With HSE06, we obtain for CdTe (space group R3m) a calculated band gap of 1.53 eV. Experimentally, CdTe (F-43m) has a band gap of 1.5 eV (bulk).
With HSE06, we obtain for Mg3GeO (space group Pm-3m) a calculated band gap of 0.00 eV.
Calculations on Cd₃STe₂ (space group Imm2) with GW (G0W0 from r2SCAN) yield a calculated band gap of 1.52 eV.
With HSEsol, we obtain for In₃Ga₃AsP₅ (space group Pm) a calculated band gap of 1.64 eV.
With HSE06, we obtain for Ta₃CoNi₂Si₃ (space group P3m1) a calculated band gap of 0.00 eV.
Calculations on Fr₃RbAg₄ (space group Pmmm) with r2SCAN+SOC yield a calculated band gap of 0.00 eV.
With WC, we obtain for Ba₄SrCdN₂Bi₂ (space group Cmmm) a calculated band gap of 0.00 eV.
Calculations on Ru₄CoAu₄ (space group I4/mmm) (-3.6% biaxial strain in (100), no Poisson relaxation) with HISS yield a calculated band gap of 0.00 eV.